Simulation summary

At the DFT-HSE06 level, extra H atom at an interstitial site near the amorphous HfO2/amorphous SiO2 interface (4.0 Å from interface 1 in a-HfO2, bonded to 1 O for q = +2 and to 3 Hf for q = -1) (remark: one site in one model; shallow levels aren't counted; its depth differs with its charge) shows a stable charge with the Fermi level at the VBM of amorphous HfO2 of 2 e and a stable charge with the Fermi level at the CBM of amorphous HfO2 of -1 e.